{"compound": "TiN(001)/m-HfO2(010)/TiN(001) stack with 3.7 extra O atoms per nm²", "system": "Ti atom (bonded to 1 O at 1.95 Å, 4 N at 2.04 to 2.26 Å and 1 C at 2.08 Å; bonded to the added C; in the electrode's outer plane) at C on N's site (in the electrode's outer plane) in a stack", "method": "r2SCAN ΔSCF", "remark": "atoms' shifts narrowly missed their lab check; one small model of the interface", "Ti 2p core-level shift relative to the same atom in the defect-free structure [eV]": -0.11}